Calculated properties

Calculations on an ordered monolayer of the phosphonic acid C6H7O3P (R-PO(OH)2 → RPO3H* + H*, R = phenyl, H* on a surface anion) on bare (10-10) surface of AlN (packing density 4.32 molecules/nm², 2 per supercell) with rev-vdW-DF2 (remark: this kind of calculation missed its lab check; protons moved, so the layer isn't quite the equation's product; the molecules pull a cation off the surface, and may etch it) yield a monolayer thickness (from the uncoated surface's top atom to the molecules', not counting H) of 7.0 Å.
With rev-vdW-DF2//r²SCAN+rVV10, we obtain for NH2/α-Al2O3(1-102) (clean surface) (0.82 intact molecules per nm²) (remark: not checked against measurements) an adsorption energy (negative if bound) of -1.52 eV.
With r²SCAN-D4//rev-vdW-DF2, we obtain for solid Ga(C4H10NO)(tBu)2 (C4H10NO has SMILES CNCCC[O-]) (molecular crystal, space group Pbcn, 8 formula units per primitive cell) (remark: the same calculation in rev-vdW-DF2 missed its lab check on differences between like compounds) a static sublimation energy (no vibrations) of 112.1 kJ/mol, a sublimation enthalpy at 298 K (estimated as the static energy minus 2RT) of 107.1 kJ/mol and a D4 dispersion part of the static sublimation energy of 59.4 kJ/mol.
Calculations on an O atom (neighbours Zn at 1.97 Å (which has 4 O), Zn at 2.03 Å (5 O), In at 2.21 Å (6 O), In at 2.22 Å (6 O); 3.74 Å from the defect) at an O vacancy (charge +2; the missing O was bonded to 3 In; nearest metals In at 2.1 Å, In at 2.3 Å, In at 2.9 Å, Zn at 2.9 Å and Zn at 3.1 Å) in amorphous In-Zn mixed oxide with a molar In-to-Zn ratio of 1:5 (broadening of 1 eV, energy axis shifted so the ZnO peak matches experiment) with LAK with a full core hole on r²SCAN geometries (remark: not checked against measurements; a learned potential made the glass; includes a lasting rearrangement of the glass) yield a peak cross-section of the O K-edge absorption (1st of 3 peaks) of 0.98 Mb, a peak cross-section of the O K-edge absorption (2nd of 3 peaks) of 0.94 Mb and a peak cross-section of the O K-edge absorption (3rd of 3 peaks) of 0.81 Mb.
Calculations on a surface Ti atom (bonded to H and 8 Si; 0.1 Å below the adsorbate-free surface's top heavy atom) beside reacted AlHMe2 (split into C2H6Al (on Si and Ti) and H (on Si and Ti)) on bare C54-TiSi2(001) (coverage 0.64 per nm²) with r²SCAN+rVV10 (remark: the thin slab distorts; the surface is metastable, as it has a lower form; other products may be lower) yield a bond length Ti-H of 1.92 Å, a shortest bond length Ti-Si of 2.50 Å and a longest bond length Ti-Si of 2.82 Å.
With r²SCAN+rVV10, we obtain for a lone Mo adatom at a square-microfaceted A step on Pt(111) (remark: this method missed its lab check on barriers; the adatom is metastable, as it's lower once it enters or rearranges the surface; it may sink or react before it hops; functionals disagree on its spin; the slab's magnetism may be an artefact) a hopping barrier on the upper terrace of 0.259 eV, a hopping barrier along the step's foot of 0.981 eV, a barrier for descending the step by a hop, from its upper edge of 0.785 eV, a Ehrlich-Schwoebel barrier by a hop (descent saddle less terrace saddle) of 0.360 eV, a barrier for descending the step by exchange, from its upper edge of 0.029 eV and a Ehrlich-Schwoebel barrier by exchange (descent saddle less terrace saddle) of -0.395 eV.
Calculations on the band of the P-Zn stretch of Zn bonded to C and P (mixed with the motion of the slab's own bonds; one mode per cell) at the reacting site after the step Zn(CH3)2(g) + H* → ZnCH3* + CH4(g) (at a surface P atom; with one H on each dimer) on 2×2 In0.5Ga0.5P(001) surface under H coverage (in-plane cell area of 1.3 nm²) with rev-vdW-DF2 (remark: the product may have lower forms) yield a mean length of the stretching bonds of 2.272 Å.
With r²SCAN+rVV10//rev-vdW-DF2, we obtain for the reaction CoH(PF3)2* → CoH(PF3)* + PF3* on Co/Si-terminated CoSi2(110) (remark: this method puts whole depositions too far uphill) a reaction energy (each species adsorbed separately) of -0.99 eV.
With PBEsol on rescaled r²SCAN geometries, we obtain for a suspended (100)-oriented film, 1.03 nm in thickness, of osmium monosilicide [Pm-3m] (7 atomic planes thick, silicon outermost on each side) (remark: this method missed its lab check on elements' work functions) a work function of 5.17 eV.
Calculations on Sn impurity in zirconium disilicide [Cmcm] (element-rich limits at μ_i = μ_i(pure element) or where a vacancy formation energy reaches zero, other compounds neglected) with PBEsol on r²SCAN geometries (remark: the same calculation in r2SCAN missed its lab check) yield an equilibrium activation energy of diffusion by Si vacancies, from its most stable site (Zr-rich) of 0.94 eV and an equilibrium activation energy of diffusion by Si vacancies, from its most stable site (Si-rich) of 2.08 eV.
Calculations on the band of the rock of CH3 bonded to C (the higher in wavenumber of 2 such; 2 modes per cell) at the reacting site after the step Ru(dmbd)(CO)3 → Ru(dmbd)(CO)2* + CO (dmbd = 2,3-dimethylbutadiene) on β-Si3N4(0001) with 6.0 NH2/nm² and 6.0 NH/nm² (in-plane cell area of 1.5 nm²) with r²SCAN+rVV10 (remark: such values missed their lab check in r2SCAN+rVV10; the product may have lower forms) yield a harmonic wavenumber (intensity-weighted mean) of 1049 cm-1 and a harmonic wavenumber with D in place of H of 870 cm-1.
With B3LYP-D4/C-PCM, we obtain for the second intermediate in the aqueous cleavage of the Si-Si bond of Si(OH)3-SiF3 (a cluster model of silicon) by HF (3 further explicit waters, etchant at 1 mol/L, associative path; at this point: with the bond broken and a new group on the center) a Si-Si distance (bond to the leaving group) of 4.079 Å, a Si-F distance (new bond) of 1.604 Å and an angle between the new bond and the bond to the leaving group of 156 degrees.
Calculations on an O atom (bonded to 1 In, 1 Ga and 1 Zn at 1.90 to 2.09 Å) in amorphous indium gallium zinc oxide with an atomic ratio of In:Ga:Zn = 2:3:1 (sample 6, generated by quenching, no defect introduced) with r²SCAN with semicore states (remark: such values missed their lab check; a learned potential made the glass) yield a quadrupole coupling C_Q of ¹⁷O of 3.73 MHz.
Calculations on O loss from adsorbed HCOOH to give CHOH* and O* on Ru(10-15) after preadsorption of 1.8 C5H5 per nm² (in-plane cell area 1.69 nm²) with optB88-vdW//rev-vdW-DF2 (remark: the same calculation in rev-vdW-DF2 missed its lab check on clean surfaces' barriers; any barrier to entering the layer is left out) yield an energy of the transition state relative to the gas-phase reactant of -0.43 eV.
With RPBE//rev-vdW-DF2, we obtain for *CH3CH2I → *CH2CH2I + *H on Mo(110) predosed with bromine to 5.3 atoms nm⁻² (in-plane cell area 1.12 nm²) (remark: the layer rearranges into a higher form than its reference, and a lower one may exist; the saddle is mainly another motion than the bond's breaking; further bonds break past the saddle; the reactant is unbound in this method, so this means little; the top lies below the separated reactants or products) an activation barrier from the adsorbed reactant of 0.43 eV.
With PBEsol on HSE06 geometries, we obtain for Mg_{Si}–F_{C} in 4H-carborundum (4H polytype, charge 0, spin 1/2, on the hexagonal site of C and the quasi-cubic site of Si, about C1 symmetry, nucleus: Si with 4 C at 1.87 to 1.89 Å, 2.92 Å from the atom with the most spin) (remark: this charge is never the stable one) a net spin on the atom (in its Voronoi cell) of 0.022 electrons.